Simulation summary

rubidium platinum protactinium selenide RbPtPaSe3 in Cmcm, no. 63
functional: r²SCAN+rVV10
nearest-neighbour Pt–Se distance: 2.53 angstrom
nearest-neighbour Pa–Se distance: 2.80 angstrom
nearest-neighbour Rb–Se distance: 3.39 angstrom

Sr-Pd-Pt-Sn compound Sr2PdPtSn4 in Amm2, no. 38
functional: r2SCAN
volume-specific absorption cross-section σ_abs/V of a small sphere in H₂O (400–700 nm): 16 μm²/μm³
volume-specific absorption cross-section σ_abs/V of a small sphere in H₂O (700–1350 nm): 8.9 μm²/μm³

sodium iron sulfide Na3Fe2S4 in Pnma, no. 62
functional: r2SCAN
antiferromagnetic ordering temperature: 190 K
magnetic transition temperature from mean-field theory (MFT): 1050 K
ΘCW: -407 K
magnon band width: 138 meV
maximum magnon velocity v_max: 37 km s⁻¹
smallest spin wave velocity: 11 km s⁻¹

YCr4Al8 in I4/mmm
functional: r2SCAN
modulus of elasticity in shear: 86.2 GPa
elastic modulus: 200 GPa
Poisson's ratio (μ): 0.16
density ρ: 4.04 g/cc
bulk modulus: 97.2 GPa
universal anisotropy factor AU: 0.06

barium lead iron oxide Ba3PbFe2O9 in P-3m1, no. 164
functional: r²SCAN+U
theoretical fundamental gap including spin–orbit effects: 0.00 eV

CuFeI2Cl2 in P1, no. 1
functional: r²SCAN+U+rVV10 shifted to the HSE06 gap
theoretical energy difference ΔE (absorption onset minus band gap): 0.13 eV
optical absorption edge at 10 μm⁻¹ (direct transitions only): 2.07 eV
direct absorption coefficient at 589 nm: 12 per μm
photovoltaic efficiency limit of a 0.5 μm film from direct optical transitions: 22.0 %

LaO(OH) in P21/m
functional: r2SCAN
V/N: 13.4 Å^3/atom

calcium gallium arsenide Ca3Ga2As4 in Pnnm, no. 58
functional: r2SCAN
modulus of elasticity in shear: 34.2 GPa
elastic modulus: 84.0 GPa
Poisson's ratio (μ): 0.23
density ρ: 4.31 g/cc
bulk modulus: 48.9 GPa
universal anisotropy factor AU: 0.58

strontium lanthanum silver silicide SrLaAgSi3 in Fmmm, no. 69
functional: r2SCAN
magnitude of the La quadrupole coupling constant: 5.93 MHz
highest-frequency La NQR line: 1.25 MHz
principal component of the electric field gradient at the silver site: 13.4 ×10²¹ V/m²
(Vxx − Vyy)/Vzz at the Ag site: 0.07

Mg5Rh2 in Ibam
functional: r2SCAN
ρλ product along the least favorable axis: 16.6 ×10⁻¹⁶ Ω m²

Rh4SbAs3 in Pm, no. 6
functional: r2SCAN
real part of the relative permittivity at 633 nm: 8.5
ε″(633 nm): 22

CsOs(PO4)2 in P-3
functional: r2SCAN
unsigned on-site spin magnetic moment (Os, w/ SOC): 1.28 Bohr magnetons

Zr-Pd-Cu-Al compound Zr3Pd2CuAl3 in P-62m, no. 189
functional: r2SCAN
optical reflectivity R at 450 nm: 54 %
optical reflectivity R at 550 nm: 58 %
optical reflectivity R at 633 nm: 58 %
optical reflectivity R at 650 nm: 59 %

Ti2Fe2CoRhGa2 in P-4m2, no. 115
functional: r2SCAN
mean Bader effective charge QB of Ti: 1.39 e
mean Bader effective charge QB of Fe: -0.46 e
mean Bader effective charge QB of Co: -0.79 e
mean Bader effective charge QB of Rh: -1.23 e
mean Bader effective charge QB of Ga: 0.08 e

neptunium fluoride NpF5 in C2/c, no. 15
functional: r²SCAN+rVV10
theoretical band gap Eg: 1.36 eV

lanthanum gallium selenide La2GaSe in Cmcm, no. 63
functional: r²SCAN+rVV10
real part of the relative permittivity at 633 nm: 2.2
ε″(633 nm): 11

La-Co-Ni-Ga compound LaCoNi2Ga4 in R-3m, no. 166
functional: r2SCAN
unscreened plasma frequency: 3.39 eV
rms electron group velocity at EF: 3.86 ×10⁵ m/s
product of resistivity and mean free path: 17.7 ×10⁻¹⁶ Ω m²
plasma frequency along the direction where it is lowest: 2.35 eV
plasma frequency along the direction where it is highest: 3.81 eV
electrical resistivity times electron mean free path (ρ·λ) for transport along the best axis: 14.5 ×10⁻¹⁶ Ω m²

lanthanum plutonium oxide La2PuO6 in Immm, no. 71
functional: r²SCAN+U
principal component of the electric field gradient at the lanthanum site: 4.43 ×10²¹ V/m²
(Vxx − Vyy)/Vzz at the La site: 0.02
magnitude of the La quadrupole coupling constant: 22.1 MHz
highest-frequency La NQR line: 4.73 MHz

indium aluminum chloride InAlCl4 in Pnma, no. 62
functional: r²SCAN+rVV10
theoretical smallest valence-to-conduction band separation at the same k-point: 4.29 eV

rubidium calcium cadmium oxide Rb2CaCd2O4 in C2/m, no. 12
functional: r2SCAN
electron effective mass at 20° from the normal to the ab plane: 0.28 m0
conduction-band effective mass at 20° from the a axis: 0.62 m0
electron effective mass along b: 0.70 m0

barium lanthanum sulfide BaLaS2 in R-3m, no. 166
functional: r²SCAN+rVV10
CIE L*: 36
a*: 5
yellowness (b*): 10
chroma (C*ab): 11

Nb-Rh-Al compound NbRhAl in P63/mmc, no. 194
functional: r2SCAN
CIE L*: 84
a*: 1
yellowness (b*): -1
chroma (C*ab): 1

cobalt scandium chloride CoScCl6 in C2, no. 5
functional: r²SCAN + spin-orbit coupling
VB spin splitting: 19 meV
spin splitting ΔCB: 1 meV

AgAlGeS4 in I-4
functional: r2SCAN
C16: -1.4 GPa

rubidium vanadium selenide RbVSe2 in Fddd, no. 70
functional: r²SCAN+rVV10 shifted to the HSE06 gap
static index of refraction (electronic only): 2.36
electronic contribution to the dielectric constant: 5.58
real part of the complex refractive index at 589 nm: 2.23
zero-frequency electronic birefringence Δn(0): 0.684
optical birefringence at 589 nm: 0.090
optical absorption edge at 1 μm⁻¹ (direct transitions only): 1.87 eV

KFe(NO3)(PO4) in P-1, no. 2
functional: r²SCAN+U
N 2p orbital occupancy per atom: 1.8
mean energy of the filled nitrogen 2p states measured from the valence band edge: -8.10 eV
O 2p orbital occupancy per atom: 4.8
mean energy of the filled oxygen 2p states measured from the valence band edge: -3.04 eV

Y-Ru-Zn compound Y6Ru5Zn in Cmmm, no. 65
functional: r2SCAN
principal component of the electric field gradient at the zinc site: 0.76 ×10²¹ V/m²
(Vxx − Vyy)/Vzz at the Zn site: 0.27
magnitude of the Zn quadrupole coupling constant: 2.26 MHz
highest-frequency Zn NQR line: 0.667 MHz

Sc-Au-Al compound Sc2AuAl2 in P4/mbm, no. 127
functional: r2SCAN
Sc 3d orbital occupancy per atom: 1.8
occupied Sc 3d band centre relative to EF: -1.32 eV
Au 5d orbital occupancy per atom: 9.5
occupied Au 5d band centre relative to EF: -5.22 eV
Al 3p orbital occupancy per atom: 2.6
occupied Al 3p band centre relative to EF: -2.55 eV

cesium gadolinium yttrium sulfide Cs2GdYS4 in P-3m1, no. 164
functional: r²SCAN+rVV10
spacing between the uppermost valence band and the next one of like spin: 0.00 eV

InIBr in C2, no. 5
functional: r²SCAN+rVV10
In 5s orbital occupancy per atom: 1.5
mean energy of the filled indium 5s states measured from the valence band edge: -3.73 eV
In 5p orbital occupancy per atom: 1.2
I 5p orbital occupancy per atom: 5.2
mean energy of the filled iodine 5p states measured from the valence band edge: -1.95 eV
Br 4p orbital occupancy per atom: 5.3

CaLa2H8 in Immm
functional: r2SCAN
ΔHf: -0.69 eV/atom

YAuSnTe3 in P21/m
functional: r²SCAN+rVV10
nearest-neighbour Au–Te distance: 2.72 angstrom
nearest-neighbour Y–Te distance: 3.02 angstrom
nearest-neighbour Sn–Te distance: 3.12 angstrom